Formula, Space group, Method, Result
MnZn4Te4Se, I-4, r²SCAN+rVV10, energy above hull 38 meV/atom; cohesive energy 2.87 eV/atom; density 5.48 g/cm³; formation energy with spin-orbit coupling -0.567 eV/atom
francium gold protactinium telluride FrAuPaTe3, Cmcm, r²SCAN+rVV10, electron density of states mass 11 m_e; effective density of conduction states at 300 K 9.5e+20 per cm³; distance to the next conduction band of its spin 0.00 eV; hole density of states mass 23 m_e; effective density of valence states at 300 K 2.7e+21 per cm³; distance to the next valence band of its spin 0.00 eV
Mo3SCl7, Cm, r²SCAN+U+rVV10, electron mass within layers 1.9 m_e; electron density of states mass 3.9 m_e; effective density of conduction states at 300 K 1.9e+20 per cm³; distance to the next conduction band of its spin 0.06 eV; hole mass 4.6 m_e; hole mass within layers 4.5 m_e
Zr5Sn intermetallic, Cmmm, DFT-r2SCAN, interband ε2 (0.5 eV) 85; interband ε2 (0.75 eV) 59; interband ε2 (1 eV) 50; interband ε2 (1.25 eV) 37; interband ε2 (1.5 eV) 26; interband ε2 (2 eV) 18
zinc manganese nitride ZnMnN, Cm, DFT-r2SCAN, resistivity times mean free path along worst axis 41.5 ×10⁻¹⁶ Ω m²
barium cobalt ruthenium oxide Ba2CoRuO6, I4/mmm, r²SCAN+U, formation energy -2.10 eV/atom
ScCoAl4 intermetallic, Pmma, DFT-r2SCAN, interband ε2 (0.5 eV) 24; interband ε2 (0.75 eV) 29; interband ε2 (1 eV) 37; interband ε2 (1.25 eV) 45; interband ε2 (1.5 eV) 43; interband ε2 (2 eV) 24
full-Heusler Pd2YSb, -, DFT-r2SCAN, states at Fermi level with spin-orbit coupling 0.30 per eV per atom
rhodium palladium boride RhPdB, Fdd2, DFT-r2SCAN, plasma frequency 3.62 eV; rms Fermi velocity 3.89 ×10⁵ m/s; resistivity times mean free path 15.7 ×10⁻¹⁶ Ω m²; lowest plasma frequency 3.16 eV; highest plasma frequency 4.10 eV; resistivity times mean free path along best axis 12.6 ×10⁻¹⁶ Ω m²
cesium sodium calcium fluoride Cs3NaCa2F9, P-3m1, DFT-r2SCAN, energy above hull 50 meV/atom; cohesive energy 4.26 eV/atom; density 4.03 g/cm³
Cs2Tl2Te2Se, C2/m, r²SCAN+rVV10, interband ε2 (3 eV) 4.6; interband ε2 (5 eV) 7.1
LiPaSeS2, P21/m, DFT-r2SCAN, energy above hull 31 meV/atom; cohesive energy 4.91 eV/atom; density 5.52 g/cm³; formation energy with spin-orbit coupling -1.641 eV/atom